DFT results

Within HISS, Au incorporated on the Ta sublattice in fergusonite gadolinium orthotantalate in C2/c, No. 15 (1/4 substitution) is found to have a calculated energy gap between occupied and unoccupied states of 3.603 eV, a total spin moment per cell of 28 Bohr magnetons and a maximum site-projected spin moment of 6.927 Bohr magnetons.

Within LAK, Ni incorporated on the Co sublattice in tetragonal Ti2MnRh2CoAl2 in P-4m2, No. 115 (1/4 substitution) (remark: doubtful: the average over energy may be far from the value at the Fermi level itself, and can even change the other way) is found to have a density of electronic states g(E) within roughly 0.4 eV on either side of the Fermi level of 0.327 states/eV per atom.

Within PET-OMAD-S (machine-learned potential), Ba8SiGeBr8 in P-1 is found to have a Voigt–Reuss–Hill shear modulus of 6.26 GPa, a modulus of elasticity (Hill average) of 16.03 GPa, an ω_max(Γ) of the simulation cell of 217.6 cm⁻¹, a ΔE_mix vs. C2/m Ba4SiBr4 and C2/m Ba4GeBr4 of -0.181 meV atom⁻¹, a Hill-averaged Poisson ratio of 0.279 and a longitudinal acoustic velocity (polycrystalline average) of 2.263 km s⁻¹.

A neutral vacant Al site (site 1 of 3) in orthorhombic WAl3 in Pmm2, No. 25 (32-atom cell, Al-rich growth conditions) was studied in PET-OMat-S (machine-learned potential), where its formation energy E_f equals 1.03 eV.